First-principles data

adsorbate-free amorphous HfO$_2$, MoOCl4 adsorbed, 1.19 nm² supercell; HSE06-D3(BJ)//r2SCAN+rVV10 (remark: not checked against measurements; one patch of a glass that a learned potential made; the adsorbed molecule has a nearly broken bond); E$_{ads}$ of the molecule (negative = bound): -3.02 eV
amorphous SiO$_2$ with 4.1×10¹⁴ OH/cm², MoCl5 adsorbed on a full inhibitor layer of butyl(dimethylamino)dimethylsilane (bound by SiMe2(nBu)(NMe2) + H* → SiC6H15* + C2H7N; 2.1 per nm²), less one molecule per cell,, 1.45 nm² supercell; rev-vdW-DF2//r2SCAN+rVV10 (remark: not checked against measurements; one patch of a glass that a learned potential made; the slab has a lower form); E$_{ads}$ of the molecule (negative = bound): -0.63 eV